Calculated properties

[DFT (r2SCAN)] tetragonal BiTi2 (space group #139): D(E_F) = 0.50 per eV per atom